Simulation summary

bare Cu(111), reaction Mo(cht)(CO)3 → Mo(cht)(CO)2* + CO* (Mo(cht)(CO)3 = tricarbonyl(cycloheptatriene)molybdenum), 0.88 nm² cell by rev-vdW-DF2//r2SCAN+rVV10 (remark: r2SCAN+rVV10 missed its lab check on barriers; a higher saddle may lie on the way; the adsorbed molecule has a nearly broken bond) -> E$_{TS}$ − E$_{IS}$, with the adsorbed state as initial state (IS) 0.38 eV